First-principles data

The reaction O-H* + Ru(EtCp)2 → O-Ru(EtCp)* + EtCpH (Ru(EtCp)2 = bis(ethylcyclopentadienyl)ruthenium) at a full inhibitor layer of butanethiol (bound by BuSH + OH* → C4H9S* + H2O; 3.1 per nm²), less one molecule per cell, on a-Ta$_2$O$_5$ with a surface OH coverage of 4.7 per nm² (1.27 nm² supercell) was studied in ωB97M-V//r2SCAN+rVV10 (remark: not checked against measurements; one patch of a glass that a learned potential made; the slab has a lower form), where its reaction energy (from the separated reactants to the adsorbed products) equals -0.22 eV and its reaction energy (from the separated reactants to the separated products) equals 1.09 eV.
Within PBEsol on r2SCAN geometries, Ni$_\text{i}$ migration in W$_2$C (space group P$\bar{3}$1m) (remark: not checked against measurements) is found to have a migration barrier (within the (001) plane) of 2.25 eV, a migration barrier (in all three dimensions) of 2.56 eV and a solution energy at the highest saddle (against bulk Ni) of 4.53 eV.
the fcc Cu(111)/rocksalt TaN(001)/fcc Cu(111) heterostructure with a TaN thickness of 4 atomic planes (stack listed bottom to top, 5:3:5 surface unit cells, maximum strain 2.8%, twist between close-packed rows of successive crystals 14° then 14°, leads aligned) was studied in RPBE (remark: the same calculation in r2SCAN missed its lab check; an idealized interface), where its work of adhesion (between the TaN and the upper Cu) equals 1.22 J/m².
Within PBE0-D3(BJ), the gas-phase reaction Hf(NMe2)3(Me-amd) → Hf(NMe2)2(Me-amd) + NMe2 (Me-amd: N,N'-dimethylacetamidinato) (remark: not checked against measurements) is found to have a bond dissociation enthalpy at 298 K of 368.7 kJ/mol and a reaction entropy at 298 K and 1 bar of 203 J/(mol K).